Calculated properties

harmonic transition-state theory on optB88-vdW//rev-vdW-DF2 predicts that the reaction IrCp(CO)2* → Ir(cyclo[CCHCHCHCH])(CO)2* + H* on Ir(211) precovered with 5.5 H per nm² (1.82 nm² cell) (remark: the same calculation in rev-vdW-DF2 missed its lab check on clean surfaces' barriers; an adsorbate's ring lies on the surface, and has nearly left its metal; may be too fast, as any rise to the separated fragments isn't counted) has a base-10 logarithm of the forward reaction rate constant in s⁻¹ at 200 °C of 7.7, a base-10 logarithm of the forward reaction rate constant in s⁻¹ at 300 °C of 8.9 and a base-10 logarithm of the forward reaction rate constant in s⁻¹ at 400 °C of 9.7. harmonic transition-state theory on rev-vdW-DF2 gives the reaction Mo(acac)3* + O* → Mo(acac)2* + CH3C(O)2CHC(CH3)O* on Mo(110) precovered with 6.8 O per nm² (1.75 nm² cell, acac: acetylacetonate) (remark: this method missed its lab check on clean surfaces' barriers; a lower path, on which other bonds change too, may exist; may be too fast, as any rise to the separated fragments isn't counted) a log10 of the forward rate constant in site⁻¹ s⁻¹ at 200 °C and unit coverages of -6.8, a log10 of the forward rate constant in site⁻¹ s⁻¹ at 300 °C and unit coverages of -3.3 and a log10 of the forward rate constant in site⁻¹ s⁻¹ at 400 °C and unit coverages of -0.9.